Computed values

ωB97X-D3(BJ) predicts that the reactant complex of the gas-phase reaction Hf(CH3)2Cp2 + SiF(OH)(OSiH3)2 → Hf(OSiF(OSiH3)2)(CH3)2Cp + CpH (singlet; second reactant: a molecular model of a silanol beside a fluoride; surface modeled: silica) has a hydrogen–carbon distance for the bond that the reaction forms of 2.98 angstrom and a Mayer bond order of the new H–C bond made by the reaction of 0.00.

ωB97X-D3(BJ) gives the transition state of the gas-phase protolysis CoCp(CO)2 + HI → CoI(CO)2 + CpH (singlet path) a H-C distance (forming bond) of 1.29 angstrom and a MBO of the forming H–C bond of 0.53.

ωB97X-D3(BJ) gives the transition state of the gas-phase silylation Rh(EtCp)(chd) + SiH4 → Rh(SiH3)(chd) + EtCpH (singlet path, step 1 of 2; EtCpH: 1-ethylcyclopentadiene, chd: 1,3-cyclohexadiene) a hydrogen–carbon distance for the bond that the reaction forms of 2.70 angstrom and a Mayer bond order of the new H–C bond made by the reaction of 0.00.

ωB97X-D3(BJ) predicts that the transition state of the gas-phase protolysis Pt(MeCp)(CH3)3 + HCOOH → Pt(HCOO)(MeCp)(CH3)2 + CH4 (singlet path, step 2 of 2) has a hydrogen–carbon distance for the bond that the reaction forms of 1.14 angstrom and a Mayer bond order of the new H–C bond made by the reaction of 0.76.

ωB97X-D3(BJ) gives the transition state of the gas-phase protolysis Pt(MeCp)(CH3)3 + CH3CH(CH3)OH → Pt(CH3CH(CH3)O)(MeCp)(CH3)2 + CH4 (singlet path) a H-C distance (forming bond) of 1.35 angstrom and a MBO of the forming H–C bond of 0.52.